compound, symmetry, system, functional, remark, result
zirconium disilicide, Cmcm, "dissolved W, rich limits from the elemental reference phases or the onset of spontaneous vacancy formation, neglecting secondary compound phases", PBEsol on r2SCAN geometries, the same calculation in r2SCAN missed its lab check; this route is in doubt, "equilibrium activation energy for diffusion by the Zr vacancy mechanism, relative to its most stable site (Zr-rich limit) 9.47 eV; equilibrium Ea for Zr-vacancy-assisted diffusion from the ground-state site, Si-rich 5.89 eV"
ZrN, Fm-3m, "dissolved Sc, rich limits set by the pure elements or spontaneous vacancies, ignoring other compounds", RPBE on r2SCAN geometries, the same calculation in r2SCAN missed its lab check, "equilibrium activation energy for diffusion by the Zr vacancy mechanism, relative to its most stable site (Zr-rich limit) 6.10 eV; equilibrium Ea for Zr-vacancy-assisted diffusion from the ground-state site, N-rich 4.13 eV"